r²SCAN run on TaNb2Ru5 (space group Pbam) finished: C44 = 123 GPa, C55 = 124 GPa, C66 = 85.1 GPa
r²SCAN+U run on NbVO4 (space group C2/m, monoclinic) finished: C46 = -2.7 GPa
r²SCAN run on Pu2F5 (space group C2/c, monoclinic) finished: C44 = 40.4 GPa, C55 = 41.4 GPa, C66 = 36.7 GPa, C15 = 9.0 GPa, C25 = 4.2 GPa, C35 = 2.1 GPa
r²SCAN run on MnFe2SnC (space group C2/m, monoclinic) finished: C11 = 234 GPa, C12 = 101 GPa, C13 = 57.9 GPa, C22 = 256 GPa, C23 = 60.1 GPa, C33 = 247 GPa
r²SCAN run on Sc2TiCo2 (space group Immm, orthorhombic) finished: C44 = 28.9 GPa, C55 = 48.5 GPa, C66 = 37.2 GPa
r²SCAN run on Pd2CuZn3 (space group P4/mmm, tetragonal) finished: C11 = 183 GPa, C12 = 131 GPa, C13 = 141 GPa, C33 = 169 GPa, C44 = 90.5 GPa, C66 = 78.6 GPa
r²SCAN+rVV10 run on Rb2PuCl5 (space group Pnma) finished: C11 = 30.6 GPa, C12 = 16.6 GPa, C13 = 11.9 GPa, C22 = 48.0 GPa, C23 = 20.4 GPa, C33 = 32.9 GPa
r²SCAN run on HfZr2Pt (space group P4/mmm) finished: C11 = 216 GPa, C12 = 91.0 GPa, C13 = 108 GPa, C33 = 146 GPa, C44 = 74.3 GPa, C66 = 55.1 GPa
r²SCAN run on Sc2Mg3Al2 (space group Cmmm, orthorhombic) (remark: elastically unstable) finished: C11 = 115 GPa, C12 = 31.9 GPa, C13 = 48.2 GPa, C22 = 117 GPa, C23 = 16.0 GPa, C33 = 92.6 GPa
r²SCAN run on VSbO4 (vanadium antimonate) (space group P2_1/c, monoclinic) finished: C46 = -53.1 GPa
r²SCAN+rVV10 run on Sr2CdAsP (space group Cmc21) finished: C11 = 107 GPa, C12 = 30.8 GPa, C13 = 29.6 GPa, C22 = 80.9 GPa, C23 = 31.2 GPa, C33 = 67.2 GPa
r²SCAN run on CaPtInSn (space group C2/m) finished: C44 = 64.2 GPa, C55 = 44.2 GPa, C66 = 34.2 GPa, C15 = 1.6 GPa, C25 = 4.6 GPa, C35 = 0.8 GPa
r²SCAN run on ZrCr2 (space group Cmcm, orthorhombic) finished: C44 = 46.5 GPa, C55 = 52.4 GPa, C66 = 39.6 GPa
r²SCAN run on MgSi16O32 (space group P2/m) finished: C46 = 0.1 GPa
r²SCAN+rVV10 run on GeS (space group Imm2) (remark: elastically unstable) finished: C11 = 89.3 GPa, C12 = 0.3 GPa, C13 = 38.2 GPa, C22 = 31.9 GPa, C23 = -5.7 GPa, C33 = 34.6 GPa
r²SCAN run on CrB-type tantalum monoboride finished: C44 = 217 GPa, C55 = 280 GPa, C66 = 250 GPa
r²SCAN+rVV10 run on C11H9FN2O2 (space group P-1) finished: C11 = 23.9 GPa, C12 = 10.6 GPa, C13 = 13.4 GPa, C22 = 34.9 GPa, C23 = 10.4 GPa, C33 = 20.7 GPa
r²SCAN run on Hf6IrSb2 (space group P-62m, hexagonal) finished: C11 = 231 GPa, C12 = 106 GPa, C13 = 90.8 GPa, C33 = 205 GPa, C44 = 91.0 GPa
r²SCAN+rVV10 run on TaI2Cl2 (space group Immm, orthorhombic) finished: C11 = 78.8 GPa, C12 = 4.5 GPa, C13 = 12.3 GPa, C22 = 28.8 GPa, C23 = 10.7 GPa, C33 = 21.6 GPa
r²SCAN+rVV10 run on Tl3SbSe3 (space group P2_13, cubic) finished: C11 = 45.0 GPa, C12 = 14.3 GPa, C44 = 8.1 GPa
r²SCAN run on Ni5ZnSe (space group P4/mmm) finished: C11 = 242 GPa, C12 = 132 GPa, C13 = 149 GPa, C33 = 215 GPa, C44 = 93.0 GPa, C66 = 99.3 GPa
r²SCAN run on BiSc4Se3 (space group Pmmm, orthorhombic) finished: C11 = 133 GPa, C12 = 26.6 GPa, C13 = 76.9 GPa, C22 = 186 GPa, C23 = 24.9 GPa, C33 = 139 GPa
r²SCAN run on Ba2Ir3As4 (space group Fmmm, orthorhombic) finished: C11 = 121 GPa, C12 = 66.0 GPa, C13 = 18.1 GPa, C22 = 126 GPa, C23 = 29.0 GPa, C33 = 50.8 GPa
r²SCAN run on Sm2(SeO3)3 (samarium selenite) (space group P-1, triclinic) finished: C45 = 1.9 GPa, C46 = 0.2 GPa, C56 = -5.9 GPa